DFT results

HSE06 hybrid DFT gives W3O4Cl8 (space group P1) a calculated lowest direct bandgap of 1.39 eV.
r2SCAN meta-GGA gives Ba$_2$SrY$_4$O$_9$ (space group R3) a calculated lowest direct bandgap of 4.17 eV.
HSE06 hybrid DFT gives Cs$_2$Ag$_2$HfS$_4$ (space group C222) a calculated lowest direct bandgap of 3.66 eV.
r2SCAN+U gives Pb$_3$W$_2$Tc$_2$O$_{13}$ (space group P1) a calculated lowest direct bandgap of 1.16 eV.